First-principles data

Crystal	System	Theory	Remark	Shortest distance from the molecule's H to the surface's Ti [Å]	Elongation of the molecule's most stretched H-H bond on adsorption [%]
bare C54 TiSi$_2$(001) surface	H2 adsorbed on a full inhibitor layer of trimethoxy(propyl)silane (bound by Si(nPr)(OMe)3 → SiC5H13O2* + CH3O*; 1.3 per nm²), 1.57 nm² cell	r2SCAN+rVV10	the slab has a lower form	2.01	7